{"compound": "La3CuSn2", "space_group": "No. 62", "system": "(101) slab", "method": "PBEsol", "work function [eV]": 2.57}
{"compound": "Ga16Ge7SiS8", "space_group": "I-4", "method": "r2SCANh", "formation energy [eV per atom]": -0.39}
{"compound": "Cu2GeSeS2", "space_group": "No. 36", "method": "r2SCAN", "density ρ [g/cc]": 4.91, "formation energy ΔE_cp relative to the most competing phases [meV atom⁻¹]": 16, "cohesion energy [eV per atom]": 3.72}
{"compound": "Co7SnSi16", "space_group": "No. 225", "method": "r2SCAN", "density ρ [g/cc]": 5.08, "formation energy ΔE_cp relative to the most competing phases [meV atom⁻¹]": 122, "cohesion energy [eV per atom]": 4.86, "electronic DOS g(E_F) [per eV per atom]": 0.20}
{"compound": "rock-salt NaCl", "space_group": "No. 225", "method": "r2SCAN+rVV10", "surface energy γ of the (111) face with its energetically favored termination [J m-2]": 0.653}
{"compound": "RaSc2O4", "space_group": "No. 62", "method": "r2SCAN", "incompressibility [GPa]": 138}
{"compound": "MgZn2-type BaMg2", "method": "r2SCANh", "formation energy [eV per atom]": -0.10, "experiment": "formation enthalpy = -6.4 kJ/mol (MgZn2 type (C14), 298 K)"}
{"compound": "FeCo5Ga4", "space_group": "P4/mmm", "system": "(105) surface", "method": "r2SCAN", "work function [eV]": 4.67}
{"compound": "VPt2Be", "space_group": "No. 123", "method": "r2SCAN", "incompressibility [GPa]": 223}
{"compound": "CdIn2F4", "space_group": "No. 139", "method": "HSE06", "computed E_gap [eV]": 3.22}
{"compound": "Cs2Mg2Te3", "space_group": "No. 12", "method": "HSE06", "computed minimum direct band gap [eV]": 2.59, "computed band gap with SOC [eV]": 2.43}
{"compound": "Na2MgBr2Cl2", "space_group": "Cmmm", "method": "r2SCAN+rVV10", "density ρ [g/cc]": 2.89, "formation energy ΔE_cp relative to the most competing phases [meV atom⁻¹]": 18, "cohesion energy [eV per atom]": 3.34}